Calculations on the reaction O-H* + Si2H6 → O-SiH2(SiH3)* + H2 on amorphous SiO2 with 4.1 OH per nm² (1.45 nm² cell, gas at 10 Pa) with transition-state theory on HSE06-D3(BJ)//r2SCAN+rVV10 (remark: not checked against measurements; one patch of a glass that a learned potential made; the slab has a lower form) yield a log10 of the desorption rate constant of the gaseous product in s⁻¹ at 250 °C of 12.3.